Calculated properties

## fluorite-type lutetium dihydride (space group #225)
PBEsol + Boltzmann transport with electron-phonon scattering results
remark: the same calculation in r2SCAN missed its lab check
phonon-limited resistivity at 295 K: 11.4 μΩ cm
electron mean free path at 295 K, as ρλ over the phonon-limited resistivity: 12.0 nm

## LaNi (space group #63), axes a < c < b
r2SCAN + Boltzmann transport with electron-phonon scattering results
remark: this method missed its lab check
phonon-limited resistivity at 295 K (along a): 38.4 μΩ cm
phonon-limited resistivity at 295 K (along b): 82.6 μΩ cm
phonon-limited resistivity at 295 K (along c): 31.6 μΩ cm
phonon-limited resistivity at 295 K (from the conductivity's mean over directions): 43.0 μΩ cm
electron mean free path at 295 K, as ρλ over the phonon-limited resistivity: 2.69 nm

## FeB-type hafnium monosilicide (space group #62), axes b < c < a
r2SCAN + Boltzmann transport with electron-phonon scattering results
remark: this method missed its lab check
phonon-limited resistivity at 295 K (along a): 18.4 μΩ cm
phonon-limited resistivity at 295 K (along b): 16.9 μΩ cm
phonon-limited resistivity at 295 K (along c): 18.3 μΩ cm
phonon-limited resistivity at 295 K (from the conductivity's mean over directions): 17.8 μΩ cm
electron mean free path at 295 K, as ρλ over the phonon-limited resistivity: 17.8 nm

## antifluorite dirhodium phosphide
PBEsol + Boltzmann transport with electron-phonon scattering results
remark: the same calculation in r2SCAN missed its lab check
phonon-limited resistivity at 295 K: 3.81 μΩ cm
electron mean free path at 295 K, as ρλ over the phonon-limited resistivity: 25.0 nm

## B2 MgTl (space group Pm-3m)
PBEsol + Boltzmann transport with electron-phonon scattering results
remark: the same calculation in r2SCAN missed its lab check
phonon-limited resistivity at 295 K: 9.02 μΩ cm
electron mean free path at 295 K, as ρλ over the phonon-limited resistivity: 9.63 nm

## AgLi2Sn (space group #216)
r2SCAN+SOC + Boltzmann transport results
remark: the same calculation in r2SCAN missed its lab check
phonon-limited resistivity at 295 K: 9.43 μΩ cm
phonon-limited resistivity at 373 K: 12.2 μΩ cm
phonon-limited resistivity at 673 K: 22.6 μΩ cm

## rock-salt titanium(III) nitride (space group #225)
PBEsol + Boltzmann transport with electron-phonon scattering results
remark: the same calculation in r2SCAN missed its lab check
phonon-limited resistivity at 295 K: 13.7 μΩ cm
electron mean free path at 295 K, as ρλ over the phonon-limited resistivity: 4.34 nm

## NiAs-type IrSb
r2SCAN + Boltzmann transport with electron-phonon scattering results
remark: this method missed its lab check; the lattice has imaginary phonons at 295 K in one or more functionals
phonon-limited resistivity at 295 K (along a): 20.4 μΩ cm
phonon-limited resistivity at 295 K (along c): 29.3 μΩ cm
phonon-limited resistivity at 295 K (from the conductivity's mean over directions): 22.7 μΩ cm
electron mean free path at 295 K, as ρλ over the phonon-limited resistivity: 4.30 nm

## Ni2Si (space group Pnma)
r2SCAN + Boltzmann transport results
remark: this method missed its lab check
phonon-limited resistivity at 295 K (along a): 17.4 μΩ cm
phonon-limited resistivity at 295 K (along b): 16.6 μΩ cm
phonon-limited resistivity at 295 K (along c): 20.0 μΩ cm
phonon-limited resistivity at 295 K (averaged over directions): 17.9 μΩ cm

## full-Heusler Ga2LiRh
r2SCAN + Boltzmann transport with electron-phonon scattering results
remark: this method missed its lab check
phonon-limited resistivity at 295 K: 16.5 μΩ cm
electron mean free path at 295 K, as ρλ over the phonon-limited resistivity: 4.96 nm

## hcp Zn (space group P63/mmc)
RPBE + Boltzmann transport with electron-phonon scattering results
phonon-limited resistivity at 295 K (along a): 7.32 μΩ cm
phonon-limited resistivity at 295 K (along c): 10.3 μΩ cm
phonon-limited resistivity at 295 K (from the conductivity's mean over directions): 8.10 μΩ cm
electron mean free path at 295 K, as ρλ over the phonon-limited resistivity: 11.9 nm

## fluorite-type PtGa2 (space group Fm-3m)
RPBE + Boltzmann transport results
remark: the same calculation in r2SCAN missed its lab check
phonon-limited resistivity at 295 K: 13.7 μΩ cm
phonon-limited resistivity at 373 K: 17.5 μΩ cm
phonon-limited resistivity at 673 K: 31.7 μΩ cm

## L12 LuPt3 (space group Pm-3m)
r2SCAN + Boltzmann transport with electron-phonon scattering results
remark: this method missed its lab check
phonon-limited resistivity at 295 K: 15.2 μΩ cm
electron mean free path at 295 K, as ρλ over the phonon-limited resistivity: 6.81 nm

## Os (space group P63/mmc)
RPBE + Boltzmann transport results
phonon-limited resistivity at 295 K (along a): 9.03 μΩ cm
phonon-limited resistivity at 295 K (along c): 6.11 μΩ cm
phonon-limited resistivity at 295 K (averaged over directions): 7.79 μΩ cm

## AlLi2Pd (space group #216)
r2SCAN + Boltzmann transport with electron-phonon scattering results
remark: this method missed its lab check
phonon-limited resistivity at 295 K: 7.47 μΩ cm
electron mean free path at 295 K, as ρλ over the phonon-limited resistivity: 11.0 nm

## Rh3V (space group #221)
r2SCAN+SOC + Boltzmann transport results
remark: the same calculation in r2SCAN missed its lab check
phonon-limited resistivity at 295 K: 10.5 μΩ cm
phonon-limited resistivity at 373 K: 13.7 μΩ cm
phonon-limited resistivity at 673 K: 25.5 μΩ cm

## Heusler AlNbRu2
r2SCAN + Boltzmann transport results
remark: this method missed its lab check; it has a gap in HSE06, so may be no metal
phonon-limited resistivity at 295 K: 48.8 μΩ cm
phonon-limited resistivity at 373 K: 58.8 μΩ cm
phonon-limited resistivity at 673 K: 83.8 μΩ cm

## CsCl-type InPd
RPBE + Boltzmann transport with electron-phonon scattering results
remark: the same calculation in r2SCAN missed its lab check
phonon-limited resistivity at 295 K: 18.9 μΩ cm
electron mean free path at 295 K, as ρλ over the phonon-limited resistivity: 4.82 nm

## NiAs-type nickel bismuthide (space group #194)
r2SCAN + Boltzmann transport with electron-phonon scattering results
remark: this method missed its lab check
phonon-limited resistivity at 295 K (along a): 9.27 μΩ cm
phonon-limited resistivity at 295 K (along c): 12.6 μΩ cm
phonon-limited resistivity at 295 K (from the conductivity's mean over directions): 10.2 μΩ cm
electron mean free path at 295 K, as ρλ over the phonon-limited resistivity: 8.85 nm

## Ni2Ga3 (space group P-3m1)
RPBE + Boltzmann transport results
remark: the same calculation in r2SCAN missed its lab check
phonon-limited resistivity at 295 K (along a): 7.92 μΩ cm
phonon-limited resistivity at 295 K (along c): 12.0 μΩ cm
phonon-limited resistivity at 295 K (averaged over directions): 8.93 μΩ cm

## AgLi2Pb (space group #216)
r2SCAN + Boltzmann transport with electron-phonon scattering results
remark: this method missed its lab check
phonon-limited resistivity at 295 K: 12.3 μΩ cm
electron mean free path at 295 K, as ρλ over the phonon-limited resistivity: 10.4 nm

## Be2Ta3 (space group #127)
RPBE + Boltzmann transport results
remark: the same calculation in r2SCAN missed its lab check; the phonons aren't converged; the mean free path is too short for Boltzmann transport to be reliable
phonon-limited resistivity at 295 K (along a): 39.8 μΩ cm
phonon-limited resistivity at 295 K (along c): 22.9 μΩ cm
phonon-limited resistivity at 295 K (averaged over directions): 31.9 μΩ cm

## Pd2Zr (space group #139)
r2SCAN + Boltzmann transport with electron-phonon scattering results
remark: this method missed its lab check; the lattice has imaginary phonons at 295 K in one or more functionals
phonon-limited resistivity at 295 K (along a): 13.2 μΩ cm
phonon-limited resistivity at 295 K (along c): 24.9 μΩ cm
phonon-limited resistivity at 295 K (from the conductivity's mean over directions): 15.7 μΩ cm
electron mean free path at 295 K, as ρλ over the phonon-limited resistivity: 8.22 nm

## bcc wolfram
RPBE + Boltzmann transport results
phonon-limited resistivity at 295 K: 5.54 μΩ cm
phonon-limited resistivity at 373 K: 7.16 μΩ cm
phonon-limited resistivity at 673 K: 13.3 μΩ cm

## Al3Pt2 (space group #164)
r2SCAN + Boltzmann transport results
remark: this method missed its lab check
phonon-limited resistivity at 295 K (along a): 5.03 μΩ cm
phonon-limited resistivity at 295 K (along c): 9.16 μΩ cm
phonon-limited resistivity at 295 K (averaged over directions): 5.92 μΩ cm

## NaCl-type lanthanum monoselenide
RPBE + Boltzmann transport with electron-phonon scattering results
remark: the same calculation in r2SCAN missed its lab check; without dispersion, so weakly bound layers or chains may lie too far apart
phonon-limited resistivity at 295 K: 25.4 μΩ cm
electron mean free path at 295 K, as ρλ over the phonon-limited resistivity: 4.92 nm

## L12-ordered Au3Cu
RPBE + Boltzmann transport results
remark: the same calculation in r2SCAN missed its lab check
phonon-limited resistivity at 295 K: 5.20 μΩ cm
phonon-limited resistivity at 373 K: 6.60 μΩ cm
phonon-limited resistivity at 673 K: 11.9 μΩ cm

## L21 Cu2InLu
r2SCAN + Boltzmann transport with electron-phonon scattering results
remark: this method missed its lab check
phonon-limited resistivity at 295 K: 14.0 μΩ cm
electron mean free path at 295 K, as ρλ over the phonon-limited resistivity: 9.81 nm

## fluorite-type platinum dialuminide
RPBE + Boltzmann transport results
remark: the same calculation in r2SCAN missed its lab check
phonon-limited resistivity at 295 K: 7.21 μΩ cm
phonon-limited resistivity at 373 K: 9.35 μΩ cm
phonon-limited resistivity at 673 K: 17.4 μΩ cm

## Cu2InZr (space group #225)
PBEsol + Boltzmann transport with electron-phonon scattering results
remark: the same calculation in r2SCAN missed its lab check
phonon-limited resistivity at 295 K: 15.3 μΩ cm
electron mean free path at 295 K, as ρλ over the phonon-limited resistivity: 8.39 nm

## CuTi2 (space group #139)
PBEsol + Boltzmann transport with electron-phonon scattering results
remark: the same calculation in r2SCAN missed its lab check
phonon-limited resistivity at 295 K (along a): 25.7 μΩ cm
phonon-limited resistivity at 295 K (along c): 23.7 μΩ cm
phonon-limited resistivity at 295 K (from the conductivity's mean over directions): 25.0 μΩ cm
electron mean free path at 295 K, as ρλ over the phonon-limited resistivity: 6.05 nm

## CdI2-type rhodium ditelluride
RPBE + Boltzmann transport with electron-phonon scattering results
remark: the same calculation in r2SCAN missed its lab check; without dispersion, so weakly bound layers or chains may lie too far apart
phonon-limited resistivity at 295 K (along a): 38.5 μΩ cm
phonon-limited resistivity at 295 K (along c): 83.9 μΩ cm
phonon-limited resistivity at 295 K (from the conductivity's mean over directions): 46.9 μΩ cm
electron mean free path at 295 K, as ρλ over the phonon-limited resistivity: 3.23 nm